Calculated properties

LAK on r2SCAN geometries run on InGaZnO4 in a low-density amorphous state at 5.53 g/cm³, O atom (bonded to 3 In and 1 Ga; 3.03 Å from the defect) at interstitial H (charge -1; as a hydroxyl; nearest metals Zn at 2.3 Å, In at 2.5 Å, In at 2.6 Å, In at 3.0 Å and Ga at 3.5 Å) (remark: such values missed their lab check; a learned potential made the glass; metals trap two of the electrons, and in HSE06 such forms are almost never as stable as charge +1; includes a lasting rearrangement of the glass) finished: ¹⁷O QCC (C_Q) = -2.83 MHz